Within HSE06 hybrid DFT, Sc4RuPd3 (space group P4/mmm) (remark: doubtful: it includes the strain energy of another functional's geometry) is found to have a formation energy per atom of -1.02 eV atom⁻¹.
Within PET-OMat-S (machine-learned potential), Ti₄RuCoCu₂ (space group No. 99) is found to have a formation energy per atom of -0.19 eV atom⁻¹.
Within r2SCAN+rVV10, MoInO₄ (space group No. 65) is found to have a formation energy per atom of -2.01 eV atom⁻¹.
LaZnAsN (space group R3m) was studied in HSE06 hybrid DFT (remark: doubtful: it includes the strain energy of another functional's geometry), where its formation energy per atom equals -0.75 eV atom⁻¹.